First-principles data

| crystal | space group | system | theory | result | experimental value |
|---|---|---|---|---|---|
| manganese rhodium nitride Mn$_3$RhN | Pm$\bar{3}$m | at p = 3 GPa | DFT-LDA | lattice parameter along the a axis 3.668 Å; D$_{calc}$ 9.483 g/cm3; ⟨d$_{NN}$⟩ 1.986 Å; shortest bond length from Mn to its first coordination sphere 1.834 Å; longest Mn–neighbour distance in the first coordination sphere 1.834 Å; change in cell volume -0.859 % | - |
| hafnium cobalt nickel silicide HfCoNiSi$_2$ | I$\bar{4}$m2 | - | DFT (PBEsol) | lattice parameter along the a axis 3.696 Å; unit-cell edge length c 9.655 Å; D$_{calc}$ 8.869 g/cm3; ⟨d$_{NN}$⟩ 2.362 Å; shortest bond length from Si to its first coordination sphere 2.239 Å; longest Si–neighbour distance in the first coordination sphere 2.300 Å | - |
| nickel copper antimonide NiCu$_8$Sb$_3$ | I$\bar{4}$m2 | under uniaxial strain of -0.5% in the [001] direction | DFT (PBEsol) | lattice parameter along the a axis 3.831 Å; unit-cell edge length c 22.84 Å; D$_{calc}$ 9.241 g/cm3; ⟨d$_{NN}$⟩ 2.675 Å; shortest bond length from Sb to its first coordination sphere 2.642 Å; longest Sb–neighbour distance in the first coordination sphere 2.732 Å | - |
| indium gallium aluminum antimonide InGa$_3$AlSb$_5$ | Imm2 | (001) biaxial strain, ε = +1.2% | DFT (PBE) | lattice parameter along the a axis 4.522 Å; lattice constant b 4.524 Å; unit-cell edge length c 31.02 Å; D$_{calc}$ 5.023 g/cm3; ⟨d$_{NN}$⟩ 2.729 Å; shortest bond length from In to its first coordination sphere 2.841 Å | - |
| GeSiN$_2$O | Cm | (001) biaxial strain, ε = -0.5% | DFT (PBE) | lattice parameter along the a axis 10.22 Å; lattice constant b 2.991 Å; unit-cell edge length c 4.830 Å; D$_{calc}$ 3.663 g/cm3; ⟨d$_{NN}$⟩ 1.711 Å; shortest bond length from N to its first coordination sphere 1.749 Å | - |
| stannite Cu2HgSnSe4 | I-42m | - | DFT (PBEsol) | lattice parameter along the a axis 5.824 Å; unit-cell edge length c 11.42 Å; D$_{calc}$ 6.533 g/cm3; ⟨d$_{NN}$⟩ 2.452 Å | a = 5.814 Å (tetragonal), density = 6.47 g/cm³ (tetragonal) |
| iridium cobalt nickel silicide IrCoNi$_2$Si$_4$ | Pm | (001) biaxial strain, ε = -3% | DFT (PBEsol) | lattice parameter along the a axis 5.041 Å; lattice constant b 3.166 Å; unit-cell edge length c 6.031 Å; D$_{calc}$ 8.297 g/cm3; ⟨d$_{NN}$⟩ 2.274 Å; shortest bond length from Si to its first coordination sphere 2.231 Å | - |
| titanium molybdenum nitride Ti$_2$MoN$_3$ | P$\bar{3}$m1 | - | DFT (PBEsol) | lattice parameter along the a axis 2.955 Å; unit-cell edge length c 7.493 Å; D$_{calc}$ 6.847 g/cm3; ⟨d$_{NN}$⟩ 2.103 Å; shortest bond length from Mo to its first coordination sphere 2.160 Å; longest Mo–neighbour distance in the first coordination sphere 2.160 Å | - |
| intermetallic TiCoCu$_2$ | P4mm | - | DFT (PBEsol) | lattice parameter along the a axis 3.037 Å; unit-cell edge length c 5.250 Å; D$_{calc}$ 8.021 g/cm3; ⟨d$_{NN}$⟩ 2.448 Å | - |
| GeSiO$_4$ | I$\bar{4}$ | - | DFT (PBEsol) | lattice parameter along the a axis 4.992 Å; unit-cell edge length c 7.449 Å; D$_{calc}$ 2.947 g/cm3 | - |
| W3Mo2Fe5P6 | Cm | - | DFT (PBE) | lattice parameter along the a axis 12.61 Å; lattice constant b 5.214 Å; unit-cell edge length c 8.879 Å; β (conventional cell) 134.7 degrees | - |
| SnCaHf2O6 | Pmm2 | at 6 GPa | DFT (PBEsol) | lattice parameter along the a axis 3.999 Å; lattice constant b 5.709 Å; unit-cell edge length c 5.812 Å; D$_{calc}$ 7.657 g/cm3; ⟨d$_{NN}$⟩ 2.042 Å; ⟨d$_{NN}$⟩ (Sn site, 12-fold coordination) 2.888 Å | - |
| intermetallic Ag$_3$Cu$_3$Sn$_2$ | Amm2 | under uniaxial strain of +0.5% in the [010] direction | DFT (PBE) | lattice parameter along the a axis 4.492 Å; lattice constant b 11.86 Å; unit-cell edge length c 10.34 Å; D$_{calc}$ 9.060 g/cm3; ⟨d$_{NN}$⟩ 2.747 Å; shortest bond length from Sn to its first coordination sphere 2.758 Å | - |
| vanadium chromium carbide VCr$_3$C$_4$ | Pmmm | - | DFT (PBE) | lattice parameter along the a axis 2.905 Å; lattice constant b 4.110 Å; unit-cell edge length c 5.790 Å; D$_{calc}$ 6.125 g/cm3; ⟨d$_{NN}$⟩ 2.043 Å | - |
| GeSb$_2$Se$_4$ | I$\bar{4}$m2 | at p = 4 GPa | DFT (PBEsol) | lattice parameter along the a axis 5.546 Å; unit-cell edge length c 10.88 Å; D$_{calc}$ 6.274 g/cm3; ⟨d$_{NN}$⟩ 2.728 Å; shortest bond length from Sb to its first coordination sphere 2.773 Å; longest Sb–neighbour distance in the first coordination sphere 2.846 Å | - |
| Ge2STe | Cm | - | DFT (r2SCAN) | lattice parameter along the a axis 7.700 Å; lattice constant b 4.002 Å; unit-cell edge length c 13.31 Å; D$_{calc}$ 5.111 g/cm3; ⟨d$_{NN}$⟩ 2.585 Å; β (conventional cell) 105.0 degrees | - |